First-principles data

- BaCu2HfSe4 [I222], (010) surface, 11.5 Å film: HSE EA 3.7 eV
- tetragonal Ta2Co2Al intermetallic [No. 127], (100)-oriented surface, 10.2 Å thin film: GGA-PBEsol workfunction 4.3 eV
- orthorhombic niobium aluminum carbide Nb3AlC [No. 63], neutral point defect Al_Nb (15-fold site), relative to the pure elements, supercell of 30 atoms: PET-OMAD-S (machine-learned potential) formation energy E_f 1.1 eV
- hexagonal Sc2CoAl3 intermetallic [No. 194], (10-10)-oriented surface, 13.6 Å thin film: r²SCAN E_surf 1.5 J m-2
- orthorhombic Si7GeSn6 [No. 44], point defect Mg_Sn (site 6 of 6), 1 of 12 replaced: GGA-PBEsol (remark: doubtful) substitutional energy 1.3 eV
- hexagonal manganese zinc carbide Mn3ZnC2 [No. 194], point defect Ni_Mn (3-fold site), 1 of 24 replaced: HSE mean density of states in a window of roughly ±0.4 eV centred on EF 0.282 states/eV per atom, spin polarisation near the Fermi level -0.61 %, net spin magnetization integrated over the cell 62.85 μB, highest spin moment of any atom 3.102 μB
- orthorhombic iridium monoboride [No. 62]: SCAN+rVV10 computed energy band gap 0.0 eV
- orthorhombic Nb2Rh3Ni3 intermetallic [No. 47], neutral point defect O_i, periodic cell with 32 atoms: AM05 mean density of states in a window of roughly ±0.4 eV centred on EF 0.654 states/eV per atom